TiRhAs in P-62m, (10-10) surface, 22.3 Å film by r2SCAN+SOC → near-Fermi-level density of states (DOS, window half-width ≈ 0.2 eV) 0.617 states/eV per atom
Sr2Au in I4/mcm, substitutional lithium on the gold site, 1 in every 8 substituted by LDA → near-Fermi-level density of states (DOS, window half-width ≈ 0.4 eV) 0.781 states/eV per atom
AgCu4 (110) surface in P4/mmm, 7.6 Å thin film by EAM (force field) → surface energy 1.18 J m-2
Ti2FeRh5B2 in P4/mbm, neutral rhodium monovacancy (4-fold site), simulation box of 40 atoms by mBEEF → near-Fermi-level density of states (DOS, window half-width ≈ 0.4 eV) 0.584 states/eV per atom, highest spin moment of any atom 3.344 μB
rock-salt ThC in Fm-3m, (001) surface, 7.9 Å film by PBEsol → near-Fermi-level density of states (DOS, window half-width ≈ 0.2 eV) 0.467 states/eV per atom
tetragonal SrCuO2, substitutional rhenium on the strontium site, 1 in every 8 substituted by HSE12 (remark: doubtful) → total magnetic moment per cell 3 μB
Ti3AgS6 (11-20) surface in R-3, 8.8 Å thin film by BEEF-vdW → near-Fermi-level density of states (DOS, window half-width ≈ 0.2 eV) 0.452 states/eV per atom
CoAsO4 (110) surface in Imma, 10.0 Å thin film by LDA → E_vac − E_CBM 5.77 eV
CsCoCl3 in P63/mmc, substitutional silver on the cobalt site, 1 in every 6 substituted by PBEsol → near-Fermi-level density of states (DOS, window half-width ≈ 0.4 eV) 0.671 states/eV per atom, spin polarisation in the vicinity of the Fermi level -65.67 %, total magnetic moment per cell 15.99 μB, highest spin moment of any atom 2.525 μB
RuPt (11-20) surface in P-6m2, 4.1 Å thin film by PBEsol → near-Fermi-level density of states (DOS, window half-width ≈ 0.2 eV) 1.796 states/eV per atom
Ir2BiO6 (11-20) surface in P-31m, 5.3 Å thin film by HISS (remark: not the ground state; doubtful) → theoretical band gap 0.84 eV
Cs4AuHCl2 in P2/m, substitutional tellurium on the chlorine site (site 1 of 2), 1 in every 8 substituted by PBEsol → total magnetic moment per cell 1 μB, highest spin moment of any atom 0.520 μB